Q: What does HSE06 give for orthorhombic perovskite sodium zinc fluoride?
A: The calculated band gap is 6.39 eV.

Task: estimate the r2SCAN result for Cu2AuGe (No. 62).
Answer: volume 14.6 Å³ per atom

Q: What does r2SCAN+rVV10 give for C16H14CoN2O5 (No. 2)?
A: The energy of formation is -0.33 eV per atom.

Q: What does r2SCAN give for TiVGaN (P-3m1)?
A: The absorption of a small sphere in water (400 to 700 nm) is 13 μm²/μm³ and the absorption of a small sphere in water (700 to 1350 nm) is 5.5 μm²/μm³.

Q: What does r2SCAN+U give for Sr2CrAmO6 (No. 14)?
A: The electrons per atom (filled shells, O 2p) is 4.9 and the band centre from the valence band top (filled shells, O 2p) is -2.96 eV.

Q: What does r2SCAN give for Mg3Au2Zn (No. 65)?
A: The elastic constant (C44) is 61.0 GPa, the elastic constant (C55) is 60.8 GPa and the elastic constant (C66) is 11.2 GPa.

Task: estimate the r2SCAN result for Y3CuAl3 (No. 12).
Answer: field gradient Vzz (Cu) 2.17 ×10²¹ V/m², field gradient's asymmetry (Cu) 0.33, quadrupole coupling size (Cu) 11.5 MHz and highest NQR line (Cu) 5.87 MHz

Q: What does r2SCAN give for Y3Ni2Ga9 (No. 71)?
A: The states at the Fermi level per eV per atom of its element (Y 4d) is 0.56, the states at the Fermi level per eV per atom of its element (Ni 3d) is 0.34, the states at the Fermi level per eV per atom of its element (Ga 4s) is 0.032 and the states at the Fermi level per eV per atom of its element (Ga 4p) is 0.16.

Task: estimate the r2SCAN result for Ba6RhPdAu2 (R3).
Answer: mean Bader basin volume (Ba) 37.5 Å³, mean Bader basin volume (Rh) 44.5 Å³, mean Bader basin volume (Pd) 45.8 Å³ and mean Bader basin volume (Au) 47.6 Å³

Q: What does r2SCAN give for Ca3Ni4Si2 (No. 12)?
A: The elastic constant (C46) is 16.9 GPa.

Task: estimate the r2SCAN result for BaAuSn (P-6m2) (remark: metallic, and in good metals electrons carry most of the heat).
Answer: bulk over shear modulus 2.40, longitudinal sound speed 2.84 km/s, transverse sound speed 1.47 km/s, mean sound speed 1.65 km/s, Debye temperature 155 K and minimum lattice thermal conductivity 0.32 W/(m K)

Q: What does r2SCAN give for Na2MgGaF7 weberite?
A: The electron density of states mass is 0.57 m_e, the effective density of conduction states at 300 K is 1.1e+19 per cm³, the distance to the next conduction band is 2.65 eV, the hole mass is 5.8 m_e, the hole density of states mass is 9.3 m_e and the effective density of valence states at 300 K is 7.1e+20 per cm³.